Calculated properties

## intermetallic Fr3RbAg4 (Pmmm)
HSE06 results
volume: 47.5 Å³/atom